Crystal, Case, Theory, Remark, Result
wurtzite Al0.75Sc0.25N alloyed with Y at 8.33% of the cation sites, "film orientation (0001), 0% biaxial strain, Al32Sc12Y4N48 simulation cell, one quasi-random structure", LDA, the same calculation in HSE06 missed its lab check, computed band gap (counting any defect levels) 3.13 eV
antipolar o-ZrO2 (Pbca) with 12.5% of cation sites occupied by In and 12.5% by Nb, "fully relaxed, single Zr24In4Nb4O64 SQS", LDA, not checked against measurements, computed band gap (counting any defect levels) 3.09 eV
6-layer stack of H-MoTe2 in AbA BcB AbA BcB AbA BcB stacking, "stacking listed bottom to top, anions in uppercase", HSE06 on r2SCAN+rVV10 geometries, not checked against measurements, computed band gap 1.32 eV
wurtzite Al0.75Sc0.25N with Ga on 16.7% of the cation sites, "stress-free, one quasi-random Al28Sc12Ga8N48 cell, lowest unconstrained path found for polarization reversal in 48 formula units", HSE06 on r2SCAN+rVV10 geometries, -, computed band gap (at the transition state) 4.14 eV